DFT results

Task: estimate the LAK result for YNi2Ge2 in I4/mmm (remark: not checked against measurements).
Answer: product ρλ of resistivity and mean free path (constant mean free path, along a) 12.3 ×10⁻¹⁶ Ω m², product ρλ of resistivity and mean free path (constant mean free path, along c) 9.43 ×10⁻¹⁶ Ω m² and product ρλ of resistivity and mean free path (constant mean free path, averaged over directions) 11.2 ×10⁻¹⁶ Ω m²

Task: estimate the HSE06 result for copper disulfide in Pnnm (remark: not checked against measurements).
Answer: product ρλ of resistivity and mean free path (constant mean free path, along a) 9.63 ×10⁻¹⁶ Ω m², product ρλ of resistivity and mean free path (constant mean free path, along b) 14.9 ×10⁻¹⁶ Ω m², product ρλ of resistivity and mean free path (constant mean free path, along c) 13.3 ×10⁻¹⁶ Ω m² and product ρλ of resistivity and mean free path (constant mean free path, averaged over directions) 12.2 ×10⁻¹⁶ Ω m²

Q: What does PBEsol give for Cu3Sn intermetallic in P6_3/mmc (r2SCAN-relaxed structure)?
A: The product ρλ of resistivity and mean free path (constant mean free path, along a) is 9.94 ×10⁻¹⁶ Ω m², the product ρλ of resistivity and mean free path (constant mean free path, along c) is 9.80 ×10⁻¹⁶ Ω m² and the product ρλ of resistivity and mean free path (constant mean free path, from the conductivity's mean over directions) is 9.89 ×10⁻¹⁶ Ω m².

Q: What does PBEsol give for Zr5AgPb3 in P63/mcm (r2SCAN structure)?
A: The product ρλ of resistivity and mean free path (constant mean free path, along a) is 38.4 ×10⁻¹⁶ Ω m², the product ρλ of resistivity and mean free path (constant mean free path, along c) is 10.3 ×10⁻¹⁶ Ω m² and the product ρλ of resistivity and mean free path (constant mean free path, from the conductivity's mean over directions) is 20.2 ×10⁻¹⁶ Ω m².